Computed values

InRhLi₂O₄ (No. 164) by DFT (PBEsol) (remark: doubtful) → hole effective mass (harmonic mean over directions) 6.846 m0